First-principles data

## ScAg8 [#139], neutral Sc interstitial (Sc_i), 27-atom supercell
HSE12s results
electronic density of states near the Fermi level (within about 0.4 eV): 0.391 states/eV per atom

## CaSb3 [#12], neutral Ca vacancy (V_Ca), 32-atom supercell
HSE06 results
electronic density of states near the Fermi level (within about 0.4 eV): 0.221 states/eV per atom

## ZrCuAl2 [#123]
r2SCAN results
electronic density of states near the Fermi level (within about 0.4 eV): 0.380 states/eV per atom

## HfPd3Ga2 [#164], neutral Ga vacancy (V_Ga) (next to 3 Ga, 3 Hf and 8 Pd), 36-atom supercell
rMS-RPBEl results
electronic density of states near the Fermi level (within about 0.4 eV): 0.434 states/eV per atom